DFT results

formula	space group	method	bulk elastic modulus [GPa]	experiment
Ba3Ir2O9	R-3m	r²SCAN	104	-
C4 Ta3 Zr1	I4/mmm, #139	r²SCAN	312	-
Mg6Cd3In	P21/m	r²SCAN	47	-
Cd2 Cu1 In1 S4	I4̄2m, #121	GGA-PBEsol	68	-
InGeTe3	P-31m	r2SCAN+rVV10	27	-
A15 Ti₃Hg	-	r²SCAN	122	-
ordered Mg₀.₂₅Cd₀.₅Zn₀.₂₅Se	I4̄2m, #121	r2SCAN+rVV10	56	-
Ge1 S2	Fdd2, #43	r²SCAN	13	Ge1 S2 (amorphous): bulk modulus 13.5 GPa
Nb5 O15 Sr4	C2/m, #12	r2SCAN+rVV10	200	-
TiGe2O6	C2/c	r2SCAN+U	96	-
Al2 Ga1 N3	Cmc2₁, #36	r²SCAN	206	-
Pt3 Sr7	P6₃mc, #186	r²SCAN	28	-
Ti3NbC4	R-3m	r2SCAN+rVV10	279	-
LiGd4CuO8	Cmmm	r²SCAN	136	-
Sb1 Si1 Te3	R3̄, #148	r2SCAN+D3	24	-
ordered HgSe₀.₇₅S₀.₂₅	P3₂21, #154	r²SCAN	16	-